Simulation summary

Calculations on SrCaZr2O6 (P4/mmm) with MACE-MPA-0 (machine-learned potential) (remark: without LO-TO splitting) yield a highest phonon wavenumber at q = 0 (without LO–TO splitting) of 798 cm^-1.
With PBEsol, we obtain for PtGa2SrO6 (R-3) (remark: without LO-TO splitting) a highest phonon wavenumber at q = 0 (without LO–TO splitting) of 601 cm^-1.
With PBEsol, we obtain for MoCr5AlGa (Pmm2) (-1.2% biaxial strain in the (001) plane) a cell volume per atom of 12.1 A^3/atom.
Calculations on CuPd3Mg4 (R-3m) with PET-OMat-S (machine-learned potential) yield a stiffness matrix element C44 of 20.40 GPa, a Poisson's ratio from the Hill-averaged bulk and shear moduli of 0.389, a longitudinal acoustic velocity (polycrystalline average) of 4.288 km s⁻¹, a transverse acoustic velocity vT in polycrystalline form of 1.829 km s⁻¹ and a Debye temperature (elastic) of 243.9 K.
With optPBE-vdW, we obtain for high-temperature hexagonal Al2BaO4 (+2.4% biaxial strain parallel to (0001)) an electron band mass of 0.44 m0.
Calculations on CuLaSe2 (P6_3/mmc) with PBEsol yield a threshold energy for strong absorption (10 per micrometer) of 2.419 eV, an optical reflectivity at a wavelength of 589 nm of 26.72 %, a RI at 589 nm of 3.132, an imaginary part of the refractive index at 589 nm of 0.149, a RI at 193 nm of 1.401 and an imaginary part of the refractive index at 193 nm of 1.733.
Calculations on CsMnOSe (P4/nmm) (on the lattice of TlMnOSe) with r2SCAN+rVV10 yield a net spin moment of 1.00 μB per atom.
Calculations on Pd3Y2Zn (P4/mmm) (-2% biaxial strain parallel to (001)) with HSE06 yield a cell volume per atom of 18.8 A^3/atom.
With Stillinger-Weber (force field), we obtain for Hg3Zn5S5Se3 (P3m1) (-1% biaxial strain in the (0001) plane) a cell volume per atom of 22.5 A^3/atom.
With MACE-MPA-0 (machine-learned potential), we obtain for Cd4Rh3Ru3Cr2 (Pmmm) a lowest optical phonon frequency at Γ (imaginary shown as negative) of -53.88 cm^-1.
Calculations on Mg2CaSrLi2Si2N6 (C2) with HSE06 yield a length of lattice vector a of 5.636 angstrom, a unit cell dimension b of 9.902 angstrom, a unit cell dimension c of 6.042 angstrom, a D_calc of 3.281 g/cm3, a nearest-neighbor distance averaged over all atoms of 1.942 angstrom and a conventional-cell β of 97.39 degrees.
Calculations on Pb2CdBi2 (I4/mmm) with vdW-DF3-opt1 yield a density of states within about 0.2 eV of the Fermi energy of 0.396 states/eV per atom.
Calculations on Al4InAs4Sb (I-4m2) (+2.4% biaxial strain parallel to (001)) with HSE06 yield a strain perpendicular to the (001) plane of -2.421 %.
Calculations on Cs3Rb2CuSbAs (R3m) with HSE06 yield an electron band mass of 0.20 m0.
Calculations on IrO2 (Pa-3) (at 20 GPa) with MS-PBEl yield a density of states within about 0.4 eV of the Fermi energy of 0.592 states/eV per atom.
With HSE06+D3(BJ), we obtain for SnNbMo2S8 (P-6m2) a cell volume per atom of 18.0 A^3/atom.